the gas-phase dissociation SiCl2(NCO)⁻ → SiCl(NCO) + Cl⁻ | ωB97M-V//ωB97X-D3(BJ) (remark: not checked against measurements) | dissociation energy at 0 K 2.17 eV
H₂S + O⁺ dissociation channel of isolated S(O)H₂⁺ | ωB97M-V//ωB97X-D3(BJ) (remark: not checked against measurements; unsure, as CCSD(T) disagrees) | dissociation energy at 0 K 6.55 eV
fragmentation of gas-phase ZnH(OH)⁺ to OH⁺ and neutral ZnH | ωB97M-V//ωB97X-D3(BJ) (remark: not checked against measurements) | dissociation energy at 0 K 6.71 eV
gas-phase dissociation C6H5Cl⁻ (much stretched) → C6H4Cl (SMILES Clc1[c]cccc1) + H⁻, parent molecule: chlorobenzene | ωB97M-V//ωB97X-D3(BJ) (remark: not checked against measurements; the ion is at best metastable) | dissociation energy at 0 K 3.79 eV
the gas-phase dissociation GaCl⁻ → Ga⁻ + Cl | ωB97M-V//ωB97X-D3(BJ) (remark: not checked against measurements; an atom's spin-orbit lowering may be too small) | dissociation energy at 0 K 4.73 eV
gas-phase dissociation Ga(NEt2)2⁻ → Ga(NEt2) + NEt2⁻ | ωB97M-V//ωB97X-D3(BJ) (remark: not checked against measurements) | dissociation energy at 0 K 1.93 eV
WO(NH₂)₂ + O⁺ dissociation channel of isolated WO₂(NH₂)₂⁺ | ωB97M-V//ωB97X-D3(BJ) (remark: not checked against measurements) | dissociation energy at 0 K 10.90 eV
gas-phase fragmentation of the rearranged GeOBr⁺ cation to GeO⁺ and atomic bromine | ωB97M-V//ωB97X-D3(BJ) (remark: not checked against measurements) | dissociation energy at 0 K 2.76 eV